DFT results

At the r2SCAN meta-GGA level, substitutional Ga on an Hf site near the amorphous HfO2/amorphous In3GaZn2O8 interface (layer: amorphous HfO2, distance from interface 1: 1.9 Å, bonded atoms: 8 O) (remark: one site in one model; shallow levels aren't counted; includes a wider rearrangement of the stack) shows a stable charge with the Fermi level at the VBM of amorphous In3GaZn2O8 of 1 e and a stable charge with the Fermi level at the CBM of amorphous In3GaZn2O8 of -1 e. At the TASK level, O vacancy with added N near the amorphous Al2O3/amorphous In3GaZn2O8 interface (a-In3GaZn2O8 side of interface 1, d = 2.6 Å) (remark: one site in one model; shallow levels aren't counted; the defect moves or rebonds away from this site; includes a wider rearrangement of the stack; a more oxidized form may be more stable) shows a stable charge with the Fermi level at the VBM of amorphous In3GaZn2O8 of 5 e.